First-principles data

[r²SCAN+SOC] BaCa3Si10O6N12 (P1), n-type carriers: Seebeck coefficient at 900 K and a carrier concentration of 1e+18 cm⁻³ = -617 μV/K, Seebeck coefficient at 900 K and a carrier concentration of 1e+19 cm⁻³ = -419 μV/K, Seebeck coefficient at 900 K and a carrier concentration of 1e+20 cm⁻³ = -222 μV/K, Seebeck coefficient at 900 K and a carrier concentration of 1e+21 cm⁻³ = -52 μV/K
[r²SCAN+U] Cr2MoSiO6 (P1), evaluated at temperature T = 300 K: κL,a = 11 W/m·K, LTC along the b-axis = 11 W/m·K, c-axis phonon thermal conductivity kph = 12 W/m·K
[r2SCAN] Ag2In2GeO6 (C2/m), evaluated at temperature T = 300 K: frequency ω at which the normalized cumulative κL of 100 nm grains reaches 50% = 106 1/cm, frequency ω at which the normalized cumulative κL of 100 nm grains reaches 90% = 209 1/cm
[r²SCAN+U and HSE06] Sr3CoIrO6 (C2/c): maximum polar LO phonon wavenumber = 660 1/cm